First-principles data

PBEsol on r2SCAN geometries predicts that the recoil ejection of HfF from the surface of m-HfO2(-111) surface, modified from bare by replacing O with 2 F (0.8 nm⁻²) (HfF kicked as a unit along the outward surface normal, shared ligands included, bound by 6 Hf-O and 2 F-Hf bonds, Hf 1.59 Å below the topmost atom, 1.31 nm² supercell, T = 0 K) (remark: not checked against measurements) has a frozen-atom removal energy (to take neutral HfF far away with every atom frozen) of 19.72 eV.
DFT (r2SCAN) predicts that the recoil ejection of F from the surface of H/Si(110) (initially one H atop each surface Si) with 2.4 × 10¹⁴ cm⁻² of the H replaced by F (1.25 nm² slab at 0 K, outermost F launched along the outward normal, 1 bond to substrate Si) (remark: this method missed its lab check on differences between elements' cohesive energies) has a frozen-atom removal energy (to take neutral F far away with every atom frozen) of 5.80 eV.